Simulation summary

Compound & Case & Functional & Remark & Initial-state Ga 1s binding-energy shift (relative to its element's mean in the defect-free film) [eV] & Initial-state Ga 1s binding-energy shift (relative to the same atom without the defect) [eV] \\
\hline
amorphous InGaZnO4 & Ga atom (bonded to 4 O; 2.21 Å from the defect) at an O vacancy with one H 3.4 Å away (charge -1; as H on metal; the missing O was bonded to 3 In and 1 Ga; the metals nearest to the vacant site are Ga at 1.5 Å, Zn at 1.9 Å, Ga at 2.2 Å, Zn at 3.2 Å and Ga at 3.3 Å) & r2SCAN & not checked against measurements; a learned potential made the glass; metals trap two of the electrons, and in HSE06 such forms are almost never as stable as charge +1; without the cell's charged background, about 0.2 eV higher per unit of positive charge; with the core hole its sign may differ & 0.06 & -0.03 \\
amorphous gallium zinc oxide with an atomic Ga:Zn ratio of 1:1 & Ga atom (bonded to 5 O; 3.33 Å from the defect) at an O vacancy (charge 0; the missing O was bonded to 2 Ga and 1 Zn; nearest metals Ga at 1.4 Å, Zn at 1.8 Å, Ga at 2.0 Å, Zn at 3.1 Å and Zn at 3.2 Å) & r2SCAN & not checked against measurements; a learned potential made the glass; with the core hole its sign may differ & -0.08 & 0.14 \\
amorphous InGaZnO_x (In/Ga/Zn molar ratio 3/2/1) & Ga atom (bonded to 5 O; 3.98 Å from the defect) at interstitial H (charge -1; as H on metal; nearest metals In at 1.8 Å, In at 1.9 Å, Ga at 2.9 Å, Ga at 3.0 Å and Ga at 3.1 Å) & r2SCAN & not checked against measurements; a learned potential made the glass; usually not the lowest form at this charge; includes a lasting rearrangement of the glass; without the cell's charged background, about 0.2 eV higher per unit of positive charge; with the core hole its sign may differ & -0.03 & -0.08 \\
amorphous Ga-Zn oxide (Ga:Zn = 5:1) & Ga atom (bonded to 4 O; 2.85 Å from the defect) at an O vacancy (charge 0; the missing O was bonded to 3 Ga; nearest metals Ga at 1.6 Å, Ga at 1.6 Å, Ga at 2.9 Å, Zn at 3.7 Å and Ga at 3.7 Å) & r2SCAN & not checked against measurements; a learned potential made the glass; with the core hole its sign may differ & 0.06 & 0.37 \\